Formula; Space group; Case; Theory; Remark; Result
amorphous InGaZnO₄ surface bearing 6.9 OH groups per nm²; -; "reaction O-[C3H9Si]* + MoO2Cl2 → O-MoO2Cl* + [C3H9Si]Cl at a full inhibitor layer of (dimethylamino)trimethylsilane (bound by SiMe3(NMe2) + H* → SiC3H9* + C2H7N; 3.4 per nm²), less one molecule per cell,, 1.16 nm² of surface per supercell"; HSE06-D3(BJ)//r2SCAN+rVV10; "not checked against measurements; one patch of a glass that a learned potential made; other bonds change too; the slab has a lower form"; "reaction energy (from the separated reactants to the adsorbed products) -1.02 eV; reaction energy (from the separated reactants to the separated products) -0.50 eV"
ZrO₂ in the tetragonal P42/nmc phase with 6.25% lutetium and 6.25% tantalum substitution on the cation sublattice; -; 0 GPa, Zr₂₈Lu₂Ta₂O₆₄ quasirandom supercell, single configuration; HSE06 on r2SCAN+rVV10 geometries; not checked against measurements; theoretical band gap (counting any defect levels) 5.48 eV
[MoO₂(H₃SiO₄)(OH)(H₂O)₂] dissolved in water; -; "distorted octahedral, singlet, ligand bound by 1 O, protonated at O ×3; ligand, in any protonation state: silicate"; ωB97M-V/SMD//B3LYP-D4 with no outer waters; -; "Wiberg bond order from Mo to the ligand's O 0.62; lowest Wiberg bond order from Mo to oxo 1.73; highest Wiberg bond order from Mo to oxo 1.74; Wiberg bond order from Mo to hydroxide 0.76; Wiberg bond order from Mo to water 0.17"
β-silicon nitride; -; pair made of a N vacancy and a substitutional C impurity at the N site, charge +1, spin 1/2, on the N site with 3 Si at a mean 1.74 Å and the N site with 3 Si at a mean 1.74 Å, about C1 symmetry, nucleus: Si with 2 N at 1.74 Å and 1 C at 1.85 Å, 1.85 Å from the atom with the most spin; DD-PBE0 on HSE06 geometries; this charge is never the stable one; net spin on the atom (in its Voronoi cell) 0.005 electrons
pristine Rh(111); -; "surface Rh atom (bonded to 9 Rh, and to Si of the adsorbate; 0.1 Å above the adsorbate-free surface's top heavy atom; one of 2 alike) beside reacted SiH2I2 (split into SiH (on Rh), H (on Rh) and 2 × I (on Rh)), at a coverage of 1.01/nm²"; PBEsol ΔSCF on r2SCAN+rVV10 geometries; "its lab check passed, but had no case like this; other products may be lower"; "core-level Rh 3d5/2 binding energy (from the Fermi level, calibrated to one measured line) 306.79 eV; core-level Rh 3d5/2 binding-energy shift (relative to the substrate's own line) -0.43 eV"
the reaction MoCp(CO)* → Mo(CO)* + (Cp)* on Mo(321); -; -; r2SCAN+rVV10//rev-vdW-DF2; this method puts whole depositions too far uphill; reaction energy (each species adsorbed separately) 0.03 eV
gaseous ZrI2⁺; -; doublet, cation of: zirconium diiodide; ωB97X-D3(BJ); -; zero-point energy 0.040 eV
scandium trialuminide; Pm-3m; H trapped at a vacancy of Al, H adjacent to 1 Al and 2 Sc; PBEsol on rescaled r2SCAN geometries; not checked against measurements; "binding energy of interstitial H to the vacancy (positive if they attract, without zero-point energy) 0.60 eV; binding energy of interstitial H to the vacancy (positive if they attract, with zero-point energy from r2SCAN) 0.62 eV"